DFT results

Calculations on the Nᵢ–Hᵢ complex in diamond cubic Si (Fd3̄m, No. 227) (most favourable atomic arrangement for each defect charge) with HSE06 (remark: it may have changed its form) yield a strain-induced change in formation energy of the defect in charge state 0, most favourable orientation, (001) biaxial strain of -2% of 206 meV.